Calculations on chalcopyrite-type ZnGeP₂ with r²SCAN+rVV10 yield a lattice contribution to the thermal conductivity at 300 K, maximized over direction (Boltzmann equation, r2SCAN functional) of 44.08 W m-1 K-1.
With r²SCAN+U, we obtain for Ho2Mn2O7 (Fd-3m) a volumetric mass density of 7.61 g/cc and an energy relative to competing phases of -49 meV per atom.
Calculations on rhombohedral ScHf₃Co₈ (R3m) with r²SCAN+DMFT at 600 K with a fixed double counting yield a sensitivity of the electrical resistivity to a factor-of-ten decrease in the assumed scattering rate of 78 %.
With HSE06, with r²SCAN's spin-orbit correction, we obtain for Ag2GeO3 (P212121) a theoretical photodiode band gap of 1.48 eV.
With r²SCAN, we obtain for orthorhombic K₂InSb (Cmcm) a volumetric mass density of 3.60 g/cc, an energy relative to competing phases of 179 meV per atom, a cohesive energy E_c of 2.01 eV per atom and a total density of states (TDOS) at E_F of 0.76 per eV per atom.
Calculations on cubic Sc₄GeSe₃ (Pm3̄m) with r²SCAN yield a hyperbolic bandwidth of 0.00 eV, a chroma √(a*² + b*²) of 3, a CIE L* of 65.9, an a* value of 0.00, a yellowness (b*) of 3 and a minimum ħω_p over polarizations of 4.22 eV.
Calculations on the (112) surface of Sr2CuCoN2 (P42/mnm) with r²SCAN yield a specific surface energy of 1.06 J/m2.
With r²SCAN, we obtain for the (102) surface plane of tetragonal Na₂LiBe₂F₇ (P4̄2₁m) a specific surface energy of 0.44 J/m2.
With r²SCAN, we obtain for orthorhombic KCuTiSe₃ (Cmcm) a volumetric mass density of 4.70 g/cc, an energy relative to competing phases of 29 meV per atom and a cohesive energy E_c of 3.97 eV per atom.
With G₀W₀@r²SCAN, with spin-orbit coupling where it matters, averaged at 300 K, over all directions, we obtain for orthorhombic Sr₂Ge a ⟨m_h*⟩ (G₀W₀) of 0.55 m₀.
With r²SCAN, we obtain for orthorhombic Sc₄PtZn₃ (Pmmm) a mean atomic volume of 18.2 Å³/atom.
Calculations on wurtzite-stannite Cu₂HgSiS₄ with HSE06 yield a theoretical band gap E_g of 1.68 eV.
Calculations on monoclinic K₂WO₄ (C2/m) with strained cells' stresses (r²SCAN+U) yield a longitudinal elastic modulus (AMSET input) of 46 GPa.
Calculations on Sc2Si (Pnma) with r²SCAN+rVV10 yield a volumetric mass density of 3.22 g/cc, an energy relative to competing phases of 60 meV per atom, a cohesive energy E_c of 5.09 eV per atom and a total density of states (TDOS) at E_F of 0.46 per eV per atom.
With r²SCAN, with independent particles, we obtain for tetragonal Sc₂O (I4₁/amd) an extinction coefficient k of the film at 365 nm of 1.86 and a n_film(365 nm) of 1.83.
Calculations on monoclinic Cu₂GeSeS₂ (Cc) with r²SCAN yield a magnetic moment per atom of 0.00 μB per atom.